DFT results

1. Si-terminated bare CoSi2(111) surface (outermost trilayer Si-Co-Si), Sn atom (bonded to 2 Cl, and to Si of the surface) of intact adsorbed SnCl4, coverage 0.91 per nm²: RPBE ΔSCF on r2SCAN+rVV10 geometries (remark: not checked against measurements; partly dissociated, with a bond stretched by over 18%; at best metastable, as a reacted form is lower) core-level Sn 3d5/2 binding-energy shift (relative to Sn bonded to 4 Cl in gaseous SnCl4, after adding the adsorbate-free surface's work function) -3.50 eV